Computed values

Within LAK on r2SCAN geometries, an O atom (bonded to 2 Ga and 1 Zn at 1.80 to 2.10 Å) (the higher in coupling of 2 such) in amorphous ternary oxide containing gallium and zinc in a mole ratio of 2 to 1 (defect-free quenched configuration #7) (remark: such values missed their lab check; a learned potential made the glass) is found to have an oxygen-17 quadrupolar coupling C_Q of 4.74 MHz.